Computed values

InGaO3 (Cm), [001] axis strained uniaxially by +1% by GGA-PBEsol -> strain energy per atom 0.476 meV/atom, σ (uniaxial, tension positive) 1.331 GPa
lanthanum lutetium oxide (LaLuO3) (P3m1), +2% (0001) biaxial strain by r²SCAN -> strain energy per atom 9.101 meV/atom, average in-plane stress (tensile positive) 5.113 GPa